[r²SCAN] La2GeSi2 (Cmcm): electronic DOS at the Fermi energy = 0.49 per eV per atom